DFT results

Within r2SCAN, a Zn atom (bonded to 4 O; 3.78 Å from the defect) at an O vacancy holding one H (charge -1; as H on metal; the missing O was bonded to 1 In and 2 Ga; nearest metals Ga at 1.6 Å, In at 2.1 Å, Ga at 2.5 Å, Zn at 3.4 Å and In at 3.5 Å) in InGaZnO$_{4}$ in a low-density amorphous state at 5.53 g/cm³ (remark: not checked against measurements; a learned potential made the glass; metals trap two of the electrons, and in HSE06 such forms are almost never as stable as charge +1; includes a lasting rearrangement of the glass; without the cell's charged background, about 0.2 eV higher per unit of positive charge; with the core hole its sign may differ) is found to have a Zn 1s BE shift (initial state only) vs. mean Zn BE of the defect-free film of -0.21 eV and a Zn 1s BE shift (initial state only, same atom, defective minus pristine) of -0.51 eV.